Simulation summary

Within HSE06, Sr2HfPtO6 in No. 225 (at 5 gigapascals) is found to have a lattice constant a of 7.962 Å, a density of 8.486 g/cm³, a mean distance to the nearest neighbour of 2.141 Å, a shortest distance from O to its first shell of neighbours of 1.967 Å, a longest distance from O to its first shell of neighbours of 2.014 Å and a change in volume of -2.445 %.

Within HSE06, In3Ga5As8 in No. 160 is found to have a computed band gap of 0.58 eV.

WFe5 in P-62m was studied in PBEsol (remark: doubtful), where its volume equals 11.0 Å³/atom.

Within r2SCAN+SOC, SrAg2Pt in Cmcm is found to have a density of states within about 0.2 eV of the Fermi level of 0.324 states/eV per atom.

EuSrTi2O6 in No. 121 was studied in OFR2, where its density of states within about 0.2 eV of the Fermi level equals 0.972 states/eV per atom, its spin polarisation near the Fermi level equals 87.83 % and its largest spin moment on one atom equals 6.253 μB.

Sr2Ca2AsBiO in No. 107 was studied in HLE17, where its computed smallest direct gap equals 1.480 eV.

W4S7Te in No. 156 was studied in r2SCAN+D3(BJ), where its bulk modulus equals 60 GPa.

Within LDA, monoclinic Ba2BiTaO6 (uniaxial strain ∥ [001]: -0.75%) is found to have an energy relative to the unstrained cell of 0.473 meV/atom and a uniaxial stress, positive in tension of -1.349 GPa.

Within r2SCAN, La4PtO8 in Cmmm (at 3 GPa) (remark: doubtful) is found to have a hole mass (harmonic mean over directions) of 8.576 m_e.

RePd2Co in No. 139 (keeping the MnPd2Co lattice) was studied in r2SCAN, where its net moment equals 0.75 μB/atom.

NiSiP2 in No. 115 (biaxial ε∥ = +0.5%, (001) plane) was studied in MS2, where its density of states within about 0.2 eV of the Fermi level equals 0.410 states/eV per atom and its mean Fermi velocity equals 4.912 10⁵ m/s.

Within TASK, WVS4 in No. 160 is found to have a net moment of 0.16 μB/atom.

A free-standing 2D crystal of zirconium nitride iodide (keeping the UNI lattice) was studied in PBEsol, where its ionization energy equals 5.99 eV.

Within r2SCAN, cubic perovskite lead zirconate is found to have a median energy of the optical transitions of 6.370 eV.

GdCoPb5 in No. 123 (biaxial ε∥ = -1%, (001) plane) was studied in PBEsol, where its volume equals 25.2 Å³/atom.

A sheet of SnGeSe4 was studied in PBEsol, where its ionization energy equals 5.73 eV.

SrGeF in No. 166 (+4.5% shear deformation between [1-100] and [11-20]) was studied in PBEsol, where its computed smallest direct gap equals 0.508 eV.

C5H5ClIAs in No. 11 (at 1 gigapascals) was studied in rVV10 (remark: doubtful), where its hole mass (harmonic mean over directions) equals 2.068 m_e.

Within HSE06, CaIn2S4 in I422 is found to have a computed band gap of 3.09 eV. Measurements on CaIn2S4 (Fd-3m) find an optical gap of 2.03 eV (powder, direct, hydrothermal microspheres, UV-Vis DRS Tauc plot).

Within PBEsol+DMFT, Fe2AlSi in No. 123 is found to have a largest lasting moment of a d shell in the paramagnet of 0.210 μB, a largest instantaneous moment of a d shell of 1.595 μB and a mass enhancement of the quasiparticles of 1.373.

Within r2SCAN, Ni2Ag3 in No. 71 (keeping the Ni2Cu3 lattice) is found to have a bulk modulus of 495 GPa.

Within r2SCANh, Cu2NiO2 in C2/c (spins parallel) is found to have a net moment of 0.40 μB/atom.

Within DD-RSH-CAM, C6HCl2N3O6 in C2 (at 1.5 GPa) is found to have a computed band gap of 5.23 eV.

Within optB86b-vdW, MoAu5 in Cmmm (on the lattice of MoRh5) is found to have a net moment of 0.14 μB/atom.